Calculated properties

crystal; space group; system; functional; remark; result
MgCdIn; F-43m; -; r2SCAN meta-GGA; -; "DOS near EF (about ±0.4 eV) 0.360 states/eV per atom; highest zone-center phonon frequency of the computed cell 190.2 1/cm"
BrCsI3PbRb; Imm2, No. 44; -; r2SCAN+SOC; doubtful: the cell and its end members may not have kept one structure; excess enthalpy over a mechanical mixture of Immm Cs2PbBrI3 and Immm Rb2PbBrI3 0.478 meV per atom
Pd2CoAu; P4/mmm; -; GGA-PBEsol; -; "speed of sound (longitudinal, polycrystalline) 4.578 km/s; speed of sound (shear waves, polycrystal) 2.195 km/s; Debye temperature derived from elastic moduli 303.1 K"
marcasite-type osmium dinitride; -; -; HSE06 hybrid DFT; -; lowest optical-branch frequency at the BZ center (negative for an imaginary mode) 178.6 1/cm
Mg2ZnHg3Se3Te3; Cm; -; r2SCAN meta-GGA; -; V/N 30 Å^3/atom
Cd5STe4; I-4m2, No. 119; -; GGA-PBEsol; -; "elastic stiffness constant C33 53.43 GPa; elastic stiffness constant C44 20.19 GPa; ν (Hill average) 0.354; speed of sound (longitudinal, polycrystalline) 3.349 km/s; speed of sound (shear waves, polycrystal) 1.593 km/s; Debye temperature derived from elastic moduli 167.8 K"
SSe7TiZr3; P3m1, No. 156; -; r2SCAN+D3(BJ); without LO-TO splitting; maximum zone-center phonon frequency (no LO-TO splitting) 325 1/cm
BaCaZn; P4/mmm, No. 123; -; GGA-PBEsol; -; "lowest optical-branch frequency at the BZ center (negative for an imaginary mode) 38.86 1/cm; phonon-limited basal-plane resistivity at 300 K 28.65 micro-ohm cm; phonon resistivity ρph parallel to c at T = 300 K 48.46 micro-ohm cm; electron-phonon coupling strength λ 0.392; electron mean free path at 300 K 5.633 nm"
AsGeRb; P3m1, No. 156; same cell size and shape as KGeAs; sX-LDA; -; calculated direct band gap 0.505 eV
Mo3Nb2Ta; P4/mmm, No. 123; -; r2SCAN meta-GGA; -; ΔEf -0.2 eV atom⁻¹
CoPd5; P-62m; -; r2SCAN+rVV10; -; V/N 14 Å^3/atom
BrIO2Y2; P4mm, No. 99; [110]–[001] shear strain: +6.75%; r2SCAN+D3(BJ); -; "total energy per atom referenced to zero strain 4.435 meV per atom; shear stress component 0.981 GPa"
H6LiNa3Rb2; C2, No. 5; -; r2SCAN meta-GGA; doubtful: the cell and its end members may not have kept one structure; excess enthalpy over a mechanical mixture of Immm RbNa2H3 and Immm RbLi2H3 10.45 meV per atom
Al2In2N3P; P3m1, No. 156; -; GGA-PBEsol; -; ΔEf -0.5 eV atom⁻¹
LuMo2Si2; I4/mmm, No. 139; -; PET-OMat-S (machine-learned potential); -; "elastic stiffness constant C11 136.9 GPa; elastic stiffness constant C12 183.4 GPa; elastic stiffness constant C13 117.0 GPa; elastic stiffness constant C33 284.8 GPa; elastic stiffness constant C44 35.81 GPa"
MgZn2C3N6; C2/m; -; PET-MAD-S 1.6 (machine-learned potential); -; "polycrystalline shear modulus in the Voigt-Reuss-Hill approximation 39.72 GPa; Young's modulus E in the Hill approximation 106.5 GPa; highest zone-center phonon frequency of the computed cell 2037 1/cm; excess enthalpy over a mechanical mixture of R-3m MgCN2 and R-3m ZnCN2 3.315 meV per atom; ν (Hill average) 0.341; speed of sound (longitudinal, polycrystalline) 6.787 km/s"
BaHfN2; I-42d, No. 122; -; GGA-PBEsol; -; V/N 19 Å^3/atom
L12 CdPt3; -; same cell size and shape as Pt3Ag; SCAN; doubtful; Fermi velocity averaged over the Fermi surface 4.384 10⁵ m/s
BiS2Sc; P1, No. 1; -; DFT-LDA; doubtful: it includes the strain energy of another functional's geometry; ΔEf -1.3 eV atom⁻¹
Hg2MgTe4Zn; P-4m2, No. 115; same cell size and shape as CdHg2ZnTe4; DFT-LDA; -; lowest optical-branch frequency at the BZ center (negative for an imaginary mode) 24.33 1/cm
CuTe4Zn3; P-43m, No. 215; (110) biaxial strain, ε = -1%; GGA-PBEsol; -; "DOS near EF (about ±0.2 eV) 0.458 states/eV per atom; total energy per atom referenced to zero strain 1.331 meV per atom; average in-plane stress (tensile positive) -0.830 GPa"
CCdTi2 MAX phase; -; -; SG4; -; DOS near EF (about ±0.2 eV) 0.628 states/eV per atom
BiCdPSi; I212121, No. 24; -; DFT-LDA; -; Debye temperature derived from elastic moduli 228.2 K
Cu3InO2; R-3m, No. 166; 10 GPa; r2SCAN meta-GGA; -; ρ × λ parallel to the c axis 82.20 10⁻¹⁶ Ω m²
CGdSn; P4/nmm, No. 129; -; optB86b-vdW+U; doubtful; near-EF spin polarization -2.82 %
AlCuIn4Te8; P-42m, No. 111; -; PET-OMAD-S (machine-learned potential); -; "lowest optical-branch frequency at the BZ center (negative for an imaginary mode) 35.39 1/cm; lattice thermal conductivity at 300 K, averaged over x, y and z 1.829 W/m·K; phonon thermal conductivity κph in the plane normal to c at 300 K 1.829 W/m·K; c-axis component of the lattice thermal conductivity tensor at 300 K 1.831 W/m·K; κl,avg (300 K, no isotope scattering) 1.843 W/m·K"
CuMgSe4Zn2; I-42m, No. 121; -; PET-OMAD-S (machine-learned potential); without LO-TO splitting; maximum zone-center phonon frequency (no LO-TO splitting) 281 1/cm
AlGa4N5; I-4m2, No. 119; same cell size and shape as In4AlN5; r2SCAN meta-GGA; -; "mean nearest-neighbor separation 2.101 angstrom; average of the 4 shortest interatomic distances from the Ga site 2.120 angstrom"
CNNbW; Pm, No. 6; -; MACE-MPA-0 (machine-learned potential); -; ΔEf -0.4 eV atom⁻¹
MgCu2GeTe4; I-42m; at 6 GPa; HSE06 hybrid DFT; -; V/N 26 Å^3/atom
Ni6TaV; Cmmm, No. 65; under uniaxial strain of +3% in the [100] direction; DFT-LDA; -; DOS near EF (about ±0.2 eV) 0.573 states/eV per atom
S2Sc2Se; Immm, No. 71; -; DFT-LDA; -; V/N 21 Å^3/atom